Crystal & Functional & Remark & E$_{TS}$ − E$_{IS}$, with the adsorbed reactant as initial state [eV] & E$_{TS}$ − E(gas-phase reactant) [eV] \\
\hline
surface reaction SiI$_2$_ads → SiI_ads + I_ads on single-crystal Mo(111) & rev-vdW-DF2 & this method missed its lab check; the path may rise further; only an estimate, as no saddle converged; a reactant or product has no intact minimum; further bonds break past the saddle & 0.00 & -4.08 \\
the reaction Al(CH3)F2* → Al(CH3)F* + F* on Ru(0001) & optB88-vdW//rev-vdW-DF2 & the same calculation in rev-vdW-DF2 missed its lab check & 1.00 & -0.46 \\